BEEF-vdW predicts that Ga7CuTe9 [P1] (two solute atoms near each other) (remark: doubtful: it includes the strain energy of another functional's geometry) has an E_int of the pair (< 0 for attraction) of -2.151 eV.
PBEsol+DMFT gives Hf2FeCo4Ni2 [C2] a largest long-lived d-shell local moment in the paramagnetic state of 1.412 μ_B, a max. d-shell μ_inst of 2.143 μ_B and a quasiparticle mass enhancement of 2.107.
MACE-MPA-0 (machine-learned potential) predicts that Nb3Au [Pm-3n] has an E_f of -0.10 eV atom⁻¹.
vdW-DF3-opt2 predicts that Zr3FeAl3Si2 [P-62m] has a DOS near E_F (about ±0.2 eV) of 0.674 states/eV per atom.
HSE06+D3(BJ) gives a neutral Ta vacancy defect (Vac(Ta)) in TaBSe [R-3m] (24-atom supercell, referenced to the pure elements) (remark: doubtful: it includes the strain energy of another functional's geometry) a formation enthalpy of 6.12 eV.
PBEsol predicts that PbRuO3 [P63mc] has an average volume per atom of 14.7 Å3/atom.
PBE0 predicts that Pb3SnS4 [Amm2] has a calculated width of the largest electronic gap close to E_F of 1.917 eV and a calculated energy gap between occupied and unoccupied states of 1.917 eV.
PBEsol predicts that the TaNb2(001) surface [I4/mmm] (4.9-Å-thick slab) has a WF of 3.72 eV.